Calculated properties

NiSbTi (space group F-43m); r²SCAN; mass density 7.31 g/cc; decomposition energy (negative if stable) 53 meV per atom; cohesive energy E_c 4.50 eV per atom; total density of states (TDOS) at E_F 0.73 per eV per atom